LuTa2N2 [R-3m] by r2SCAN -> bulk modulus 259 GPa
CsRbHfWB2O9 [P2_1] by HSE06 -> theoretical bandgap energy 5.68 eV